Computed values

Al2N7Sc3Y2 (space group R-3m, no. 166) was studied in DFT-r2SCAN, where its theoretical smallest direct gap equals 1.485 eV.